Simulation summary

Sc4AlGaN6 (C2/m) by PBEsol -> hole mass (harmonic mean over directions) 0.432 m_e, shear modulus (Hill average) 142.9 GPa, Young's modulus (Hill average) 351.6 GPa, highest zone-centre vibration of the computed cell 659.9 cm⁻¹, energy of mixing from Sc2AlN3 and Sc2GaN3 in the Immm structure -1.024 meV/atom, Poisson's ratio (Hill average) 0.230
W<sub>2</sub>MoS<sub>5</sub>Se (#8), atomically thin sheet, 1 layer by LDA (remark: doubtful: it includes the strain energy of another functional's geometry) -> formation energy -0.95 eV/atom
tetragonal LaVO4 (I41/amd), (110) surface, 5.3 Å film by HSE06 -> electron affinity 3.33 eV
SiC (#194), neutral vacancy on the Si sublattice (VSi), 48-atom cell by PBE -> mean outward shift of the defect site's first shell of neighbours 0.096 Å, largest shift of a host atom 0.540 Å